- RuNi3Al4 (P4/mmm, #123): vdW-DF-cx DOS within ~0.2 eV of E_F 0.516 states/eV per atom
- BaSr2MgSi2O8 (P-3m1, #164), keeping the BaCa2MgSi2O8 lattice: HSE06 hybrid DFT (remark: without LO-TO splitting) highest optical phonon frequency at Γ 1069 cm-1
- Sc2O2Se (P-3m1): HSE06 hybrid DFT calculated E_g 2.1 eV
- EuTi2Ir2 (I4/mmm): DFT (PBEsol) ΔH_f -0.7 eV per atom
- ZnPb4SSe4 (Imm2): DFT (PBEsol) ΔH_f -0.5 eV per atom
- LaNi2Ga (R-3m, #166): HISS DOS within ~0.2 eV of E_F 0.551 states/eV per atom, mean magnitude of the group velocity on the Fermi surface 5.238 10⁵ m/s
- La2ZnPdO6 (R-3): evGW@r2SCAN calculated lowest direct band-gap energy E_dir 3.590 eV
- ScAgZn2 (Fm-3m, #225): r2SCAN-L DOS within ~0.2 eV of E_F 0.393 states/eV per atom, mean magnitude of the group velocity on the Fermi surface 5.797 10⁵ m/s